Relaxed structures from a DFT study of interstitial F at the Ga core of the 30° Shockley partial in GaAs (F-43m)

They can include metastable forms and reference structures, such as a clean host or a free molecule. Learned potentials proposed many of the starting structures, and made any amorphous part.

The defect in the dipole's cell (As288FGa288, charge -3), relaxed in r2SCAN:
577
Lattice="21.4436 -19.6645 0.9696 20.3312 19.6645 -0.8532 0 0 16.0337" pbc="T T T"
As 12.493 9.403 -0.361
Ga 28.728 10.239 -0.281
As 17.193 6.131 -0.189
As 24.155 6.124 -0.153
Ga 19.512 6.943 -0.154
Ga 26.462 6.941 -0.205
As 19.489 9.397 -0.164
As 26.431 9.393 -0.206
Ga 14.824 10.225 -0.233
Ga 21.806 10.213 -0.156
As 14.844 12.682 -0.196
Ga 24.222 3.67 -0.101
As 21.811 12.667 -0.118
Ga 17.175 13.495 -0.132
Ga 24.124 13.49 -0.142
As 24.157 15.943 -0.065
Ga 15.155 0.393 0.035
As 17.239 15.948 -0.033
Ga 19.567 16.773 -0.01
As 12.893 -0.436 0.063
Ga 26.862 -2.866 0.222
Ga 12.951 -2.89 0.264
Ga 10.729 -6.251 0.472
Ga 31.587 -6.169 0.531
As 10.716 -3.845 0.475
As 31.513 -3.737 0.451
Ga 33.725 -2.618 0.522
As 8.398 -6.995 0.607
Ga 6.13 -2.872 0.743
As 6.215 -0.41 0.935
Ga 3.957 0.418 0.98
As 41.197 -0.426 1.113
Ga 38.912 0.406 1.17
As 4.226 2.874 1.214
As 34.219 -0.322 1.348
Ga 6.593 3.664 1.291
As 6.64 6.13 1.378
Ga 34.493 3.744 1.508
As 34.529 6.188 1.541
Ga 8.986 6.923 1.55
Ga 11.333 10.244 1.625
As 11.415 2.795 1.673
As 32.187 3.007 1.679
As 13.686 6.122 1.715
Ga 29.912 7 1.673
As 29.894 9.438 1.697
Ga 13.728 3.66 1.785
Ga 27.687 3.676 1.846
As 27.625 6.134 1.791
Ga 16.011 6.945 1.8
As 15.998 9.402 1.782
As 22.963 9.391 1.844
Ga 18.322 10.219 1.837
Ga 25.273 10.208 1.808
As 25.267 12.656 1.844
As 9.514 -0.611 1.949
As 30.073 -0.427 1.943
As 18.434 2.857 1.9
As 25.387 2.854 1.907
Ga 20.744 3.671 1.913
As 20.681 6.124 1.858
Ga 22.993 6.939 1.851
As 18.335 12.674 1.875
Ga 20.656 13.49 1.897
As 23.224 -0.42 2.043
Ga 11.702 0.36 2.046
Ga 18.578 0.405 2.045
Ga 25.527 0.398 2.004
As 20.71 15.945 1.981
Ga 23.028 16.778 1.964
As 16.289 -0.417 2.074
As 18.724 -16.79 2.214
Ga 21.037 -15.962 2.183
As 21.041 -3.685 2.185
Ga 16.399 -2.869 2.2
Ga 23.353 -2.871 2.187
As 21.105 -13.504 2.255
Ga 16.499 -12.667 2.314
Ga 23.426 -12.688 2.268
As 16.503 -10.217 2.334
As 23.446 -10.23 2.292
Ga 18.811 -9.404 2.29
Ga 25.771 -9.419 2.338
As 18.789 -6.952 2.27
As 25.759 -6.961 2.308
Ga 14.155 -6.149 2.337
Ga 21.099 -6.138 2.255
As 14.109 -3.7 2.274
As 28.02 -3.684 2.293
Ga 28.085 -6.142 2.38
Ga 30.343 -2.85 2.36
Ga 32.197 0.662 2.362
As 30.449 -10.265 2.481
Ga 11.881 -9.439 2.457
As 11.868 -7.005 2.478
Ga 9.553 -2.962 2.462
As 32.808 -6.955 2.554
Ga 7.24 -6.186 2.63
As 7.253 -3.752 2.699
As 35.119 -3.618 2.698
Ga 35.135 -6.068 2.756
Ga 37.477 -2.909 2.941
Ga 7.536 0.384 2.933
As 2.823 -0.421 2.975
Ga 0.544 0.415 3.034
As 37.801 -0.45 3.167
Ga 35.539 0.384 3.289
As 7.789 2.831 3.3
As 35.624 2.872 3.472
Ga 10.166 3.587 3.602
As 10.164 6.075 3.587
Ga 33.38 6.998 3.562
Ga 31.086 3.854 3.694
As 31.051 6.269 3.684
Ga 12.493 6.927 3.696
As 12.499 9.399 3.653
Ga 28.739 10.232 3.724
As 14.932 2.848 3.831
As 28.847 2.854 3.838
As 17.191 6.127 3.82
Ga 26.467 6.949 3.801
As 19.49 9.396 3.843
As 26.434 9.399 3.801
Ga 14.825 10.235 3.771
As 14.841 12.697 3.794
As 21.918 2.854 3.928
Ga 17.248 3.671 3.883
Ga 24.221 3.669 3.904
As 24.161 6.124 3.853
Ga 19.51 6.941 3.854
Ga 21.807 10.213 3.852
As 21.816 12.668 3.889
Ga 17.173 13.497 3.884
Ga 24.13 13.491 3.865
As 24.173 15.945 3.94
Ga 22.057 0.401 4.035
Ga 28.933 0.367 3.962
As 17.227 15.951 3.966
Ga 19.557 16.775 3.998
As 12.806 -0.44 4.109
As 19.762 -0.415 4.052
As 26.638 -0.423 4.051
Ga 15.095 0.397 4.056
As 22.184 -16.785 4.178
Ga 17.582 -15.957 4.238
Ga 24.518 -15.96 4.193
As 17.571 -3.687 4.206
As 24.518 -3.693 4.222
Ga 19.871 -2.867 4.177
As 17.644 -13.498 4.302
As 24.586 -13.501 4.273
Ga 19.953 -12.682 4.268
Ga 26.923 -12.694 4.339
As 19.966 -10.225 4.293
Ga 15.347 -9.403 4.348
Ga 22.282 -9.411 4.292
As 15.324 -6.957 4.332
As 22.263 -6.957 4.27
Ga 17.626 -6.137 4.274
Ga 24.583 -6.146 4.297
Ga 12.941 -2.888 4.276
Ga 26.833 -2.87 4.259
As 13.048 -10.233 4.439
As 26.95 -10.229 4.354
As 29.296 -6.937 4.409
As 31.666 -3.588 4.411
Ga 29.286 -9.411 4.458
Ga 10.698 -6.168 4.484
Ga 31.628 -6.068 4.5
As 10.662 -3.725 4.489
As 8.394 -6.992 4.614
Ga 6.16 -2.894 4.746
Ga 34.085 -2.861 4.788
Ga 32.263 0.654 4.846
As 6.314 -0.432 4.901
Ga 4.033 0.413 4.967
As 41.165 -0.424 5.143
Ga 38.878 0.408 5.209
As 4.242 2.874 5.217
As 34.377 -0.439 5.282
Ga 6.602 3.672 5.291
As 6.646 6.138 5.38
Ga 34.513 3.761 5.489
As 34.535 6.199 5.546
As 32.231 2.978 5.64
Ga 8.991 6.926 5.557
Ga 11.329 10.259 5.625
As 11.395 2.797 5.681
As 13.683 6.114 5.728
Ga 29.904 7.013 5.715
As 29.891 9.448 5.721
Ga 13.722 3.648 5.8
Ga 27.677 3.679 5.825
As 27.62 6.137 5.799
Ga 16.008 6.942 5.807
As 15.998 9.401 5.785
Ga 18.324 10.213 5.845
Ga 25.273 10.206 5.818
As 30.25 -0.353 5.944
As 18.437 2.857 5.907
As 25.378 2.855 5.916
Ga 20.746 3.671 5.921
As 20.683 6.124 5.865
Ga 22.995 6.938 5.857
As 22.963 9.39 5.852
As 18.343 12.667 5.88
As 25.265 12.654 5.856
Ga 20.663 13.489 5.902
Ga 18.59 0.406 6.037
Ga 25.49 0.4 6.04
As 20.716 15.943 5.98
Ga 23.035 16.78 5.966
As 16.305 -0.419 6.056
As 23.198 -0.422 6.066
Ga 11.59 0.363 6.086
As 18.72 -16.788 6.225
Ga 21.036 -15.96 6.195
As 21.034 -3.686 6.199
Ga 16.401 -2.871 6.2
Ga 23.343 -2.873 6.204
As 21.105 -13.501 6.265
Ga 16.505 -12.662 6.319
Ga 23.427 -12.681 6.277
As 16.504 -10.213 6.344
As 23.452 -10.223 6.3
Ga 18.812 -9.402 6.301
Ga 25.78 -9.408 6.346
As 18.787 -6.951 6.282
As 25.776 -6.948 6.315
Ga 14.158 -6.15 6.34
Ga 21.096 -6.138 6.267
As 14.112 -3.702 6.275
As 28.076 -3.657 6.288
Ga 30.412 -2.787 6.326
Ga 28.106 -6.119 6.384
As 30.452 -10.259 6.49
Ga 11.88 -9.437 6.45
As 11.868 -7.005 6.452
As 32.792 -6.93 6.549
Ga 7.238 -6.193 6.643
Ga 9.538 -2.969 6.557
As 7.24 -3.759 6.727
Ga 35.135 -6.138 6.771
As 35.173 -3.681 6.857
Ga 37.525 -2.88 6.955
As 9.575 -0.603 7.016
As 2.858 -0.419 6.953
Ga 0.581 0.416 7.017
Ga 7.398 0.398 6.965
As 37.703 -0.417 7.204
Ga 35.403 0.441 7.33
As 7.765 2.835 7.309
As 35.601 2.903 7.481
Ga 10.156 3.579 7.618
As 10.158 6.071 7.598
Ga 33.373 6.995 7.568
Ga 31.09 3.729 7.677
As 31.07 6.183 7.68
Ga 12.487 6.93 7.702
As 12.494 9.406 7.656
Ga 28.727 10.24 7.737
As 14.941 2.843 7.839
As 28.817 2.881 7.838
As 17.194 6.13 7.827
Ga 26.461 6.941 7.811
As 26.431 9.393 7.811
Ga 14.828 10.219 7.78
As 14.852 12.679 7.81
Ga 29.008 0.433 7.91
As 21.916 2.853 7.939
Ga 17.25 3.675 7.89
Ga 24.221 3.671 7.916
As 24.154 6.124 7.864
Ga 19.513 6.942 7.863
As 19.49 9.397 7.853
Ga 21.807 10.213 7.861
As 21.812 12.667 7.899
Ga 17.184 13.49 7.886
Ga 24.125 13.49 7.875
As 26.702 -0.41 8.03
As 17.248 15.945 7.972
As 24.158 15.943 7.952
Ga 19.578 16.774 8.002
As 12.894 -0.436 8.08
As 19.738 -0.416 8.068
Ga 15.156 0.392 8.052
Ga 22.033 0.4 8.053
As 22.195 -16.784 8.182
Ga 17.58 -15.959 8.248
Ga 24.527 -15.96 8.196
As 17.56 -3.686 8.217
As 24.541 -3.683 8.224
Ga 19.86 -2.868 8.188
As 17.64 -13.499 8.311
As 24.591 -13.5 8.277
Ga 19.952 -12.682 8.278
Ga 26.928 -12.695 8.347
As 19.97 -10.225 8.3
Ga 22.286 -9.408 8.3
As 15.315 -6.958 8.342
As 22.271 -6.953 8.277
Ga 17.618 -6.137 8.283
Ga 24.592 -6.139 8.302
Ga 12.951 -2.89 8.281
Ga 26.864 -2.859 8.255
As 13.034 -10.227 8.446
As 26.953 -10.229 8.363
Ga 15.339 -9.407 8.357
As 29.296 -6.932 8.418
As 31.645 -3.58 8.422
Ga 29.287 -9.406 8.466
Ga 10.729 -6.25 8.49
Ga 31.629 -6.062 8.516
As 10.716 -3.845 8.492
As 8.397 -6.994 8.624
Ga 6.131 -2.872 8.761
Ga 34.012 -2.802 8.863
As 6.217 -0.409 8.953
Ga 3.96 0.42 8.999
As 41.211 -0.426 9.124
Ga 38.931 0.41 9.177
As 4.228 2.876 9.232
As 34.168 -0.358 9.293
Ga 6.595 3.667 9.307
As 6.642 6.135 9.394
Ga 34.491 3.754 9.52
As 34.527 6.195 9.553
Ga 8.987 6.928 9.565
Ga 11.33 10.259 9.633
As 11.415 2.794 9.69
As 32.193 2.995 9.692
As 13.687 6.122 9.732
Ga 29.91 7.001 9.692
As 29.893 9.438 9.715
Ga 13.729 3.659 9.802
As 27.623 6.135 9.807
Ga 16.012 6.942 9.816
As 16 9.399 9.797
Ga 25.273 10.208 9.825
As 18.434 2.857 9.917
As 25.384 2.855 9.924
Ga 20.744 3.671 9.931
Ga 27.683 3.678 9.865
As 20.681 6.124 9.875
Ga 22.993 6.938 9.869
As 22.963 9.391 9.862
Ga 18.324 10.216 9.855
As 18.337 12.672 9.894
As 25.268 12.656 9.861
Ga 20.659 13.49 9.914
As 9.515 -0.611 9.971
As 30.046 -0.409 9.971
Ga 25.519 0.4 10.022
As 20.71 15.944 9.998
Ga 23.029 16.778 9.981
As 16.29 -0.417 10.091
As 23.218 -0.42 10.059
Ga 11.703 0.36 10.063
Ga 18.578 0.406 10.062
As 18.732 -16.787 10.227
Ga 21.043 -15.959 10.198
As 21.04 -3.685 10.201
Ga 16.398 -2.869 10.217
Ga 23.352 -2.872 10.205
As 21.109 -13.502 10.272
Ga 16.499 -12.666 10.329
Ga 23.43 -12.684 10.284
As 23.451 -10.226 10.308
Ga 18.811 -9.403 10.307
As 18.788 -6.952 10.286
As 25.769 -6.955 10.324
Ga 21.099 -6.137 10.271
As 14.108 -3.7 10.291
As 28.054 -3.676 10.303
As 16.503 -10.217 10.35
Ga 25.777 -9.413 10.354
Ga 14.155 -6.149 10.354
Ga 28.097 -6.131 10.397
Ga 30.382 -2.822 10.359
Ga 32.176 0.654 10.408
As 30.45 -10.257 10.498
Ga 11.88 -9.438 10.475
As 11.867 -7.004 10.495
Ga 9.554 -2.964 10.48
As 32.794 -6.93 10.558
Ga 7.24 -6.186 10.648
As 7.253 -3.752 10.717
Ga 35.136 -6.135 10.772
As 35.182 -3.68 10.852
Ga 37.537 -2.889 10.952
As 2.823 -0.421 10.992
Ga 7.535 0.384 10.951
Ga 0.544 0.416 11.053
As 37.8 -0.435 11.161
Ga 35.529 0.386 11.244
As 7.788 2.831 11.317
As 35.627 2.872 11.468
Ga 10.165 3.587 11.618
As 10.163 6.075 11.602
Ga 33.379 6.997 11.578
Ga 31.087 3.843 11.709
As 31.051 6.261 11.699
Ga 12.491 6.929 11.709
As 12.495 9.403 11.663
Ga 28.738 10.232 11.741
As 14.932 2.848 11.848
As 17.191 6.127 11.838
Ga 26.467 6.949 11.819
As 26.434 9.399 11.819
Ga 14.825 10.223 11.788
As 14.841 12.682 11.821
As 21.918 2.853 11.946
As 28.842 2.857 11.855
Ga 17.248 3.671 11.901
Ga 24.221 3.669 11.923
As 24.161 6.124 11.871
Ga 19.511 6.941 11.872
As 19.489 9.395 11.861
Ga 21.807 10.213 11.87
As 21.815 12.668 11.907
Ga 17.172 13.495 11.902
Ga 24.13 13.491 11.882
Ga 28.912 0.372 11.999
As 24.172 15.945 11.959
As 17.229 15.951 11.994
Ga 19.559 16.775 12.017
As 12.808 -0.44 12.126
As 19.761 -0.416 12.07
As 26.624 -0.427 12.066
Ga 15.096 0.397 12.074
Ga 22.057 0.401 12.054
As 22.184 -16.784 12.196
Ga 17.584 -15.957 12.248
Ga 24.519 -15.96 12.21
As 17.571 -3.688 12.222
As 24.527 -3.693 12.232
Ga 19.871 -2.867 12.194
As 17.644 -13.499 12.316
As 24.587 -13.501 12.29
Ga 19.954 -12.682 12.284
As 19.967 -10.225 12.308
Ga 22.283 -9.411 12.308
As 15.324 -6.958 12.349
As 22.265 -6.957 12.285
Ga 17.626 -6.138 12.29
Ga 24.584 -6.145 12.312
Ga 12.941 -2.888 12.294
Ga 26.847 -2.873 12.276
Ga 26.923 -12.693 12.357
As 26.952 -10.228 12.371
Ga 15.347 -9.404 12.365
As 29.299 -6.933 12.428
As 31.667 -3.576 12.434
As 13.047 -10.233 12.455
Ga 29.287 -9.407 12.477
Ga 10.698 -6.169 12.502
Ga 31.631 -6.055 12.525
As 10.663 -3.725 12.507
As 8.394 -6.992 12.631
Ga 6.159 -2.894 12.764
Ga 34.045 -2.808 12.882
As 6.311 -0.432 12.918
Ga 32.268 0.627 12.891
Ga 4.028 0.411 12.986
As 41.153 -0.423 13.156
Ga 38.862 0.408 13.229
As 4.24 2.871 13.235
As 34.422 -0.398 13.253
Ga 6.6 3.669 13.308
As 6.643 6.133 13.397
Ga 34.514 3.752 13.498
As 34.536 6.193 13.558
Ga 8.988 6.921 13.573
Ga 11.327 10.252 13.639
As 11.395 2.797 13.697
As 32.232 2.966 13.653
As 13.681 6.116 13.742
Ga 29.906 7.011 13.729
As 29.892 9.446 13.736
Ga 13.721 3.65 13.815
Ga 27.677 3.68 13.844
As 27.62 6.138 13.817
Ga 16.007 6.942 13.825
As 15.996 9.401 13.807
Ga 25.273 10.206 13.835
As 30.238 -0.363 13.947
As 18.437 2.857 13.925
As 25.379 2.854 13.933
Ga 20.747 3.671 13.939
As 20.682 6.124 13.883
Ga 22.995 6.938 13.875
As 22.963 9.39 13.869
Ga 18.322 10.214 13.862
As 18.339 12.668 13.898
As 25.265 12.653 13.873
Ga 20.66 13.49 13.919
As 20.713 15.944 14.001
Ga 23.031 16.78 13.984
As 16.305 -0.419 14.074
As 23.199 -0.423 14.084
Ga 11.59 0.364 14.102
Ga 18.59 0.406 14.055
Ga 25.491 0.398 14.06
As 18.714 -16.788 14.241
Ga 21.031 -15.962 14.211
As 21.037 -3.686 14.213
Ga 16.402 -2.871 14.217
Ga 23.348 -2.874 14.216
As 21.102 -13.503 14.281
Ga 16.504 -12.664 14.335
Ga 23.424 -12.684 14.293
As 23.449 -10.226 14.316
Ga 18.812 -9.403 14.317
As 18.787 -6.952 14.298
As 25.771 -6.953 14.33
Ga 21.097 -6.139 14.282
As 14.113 -3.703 14.292
As 28.087 -3.654 14.296
As 16.504 -10.215 14.36
Ga 25.776 -9.413 14.362
Ga 14.159 -6.151 14.357
Ga 28.098 -6.114 14.398
Ga 30.454 -2.793 14.395
As 30.448 -10.267 14.507
Ga 11.881 -9.44 14.468
As 11.869 -7.006 14.47
As 32.781 -6.943 14.573
Ga 9.537 -2.97 14.574
Ga 7.238 -6.193 14.66
As 7.24 -3.759 14.744
Ga 35.125 -6.15 14.796
As 35.18 -3.706 14.869
Ga 37.514 -2.879 14.985
As 9.574 -0.603 15.027
As 2.847 -0.419 14.97
Ga 0.567 0.413 15.036
Ga 7.397 0.397 14.982
F 32.818 -1.617 15.164
As 37.688 -0.413 15.225
As 7.764 2.833 15.326
Ga 35.385 0.453 15.36
As 35.603 2.912 15.496
Ga 10.155 3.578 15.635
As 10.157 6.068 15.615
Ga 33.378 6.988 15.585
Ga 31.091 3.729 15.688
As 31.072 6.182 15.695
Ga 12.486 6.929 15.718
Ga 29.02 0.428 15.921
As 14.94 2.844 15.855
As 28.82 2.878 15.855
Ga 17.249 3.676 15.907
As 26.709 -0.413 16.047
As 21.917 2.852 15.956
As 19.739 -0.416 16.086
Ga 22.035 0.399 16.071
As 22.187 -16.788 16.199
Ga 24.52 -15.967 16.213
As 17.562 -3.686 16.233
As 24.538 -3.685 16.239
Ga 19.863 -2.868 16.203
Ga 17.579 -15.955 16.267
As 17.641 -13.496 16.328
As 24.582 -13.51 16.294
Ga 19.951 -12.681 16.294
As 19.969 -10.225 16.317
Ga 22.285 -9.409 16.317
As 22.269 -6.954 16.293
Ga 17.619 -6.138 16.3
Ga 24.59 -6.14 16.317
Ga 26.917 -12.711 16.364
As 26.935 -10.25 16.38
Ga 15.34 -9.408 16.374
As 15.316 -6.959 16.359
As 29.256 -6.981 16.435
As 13.036 -10.232 16.463
Ga 29.264 -9.44 16.484
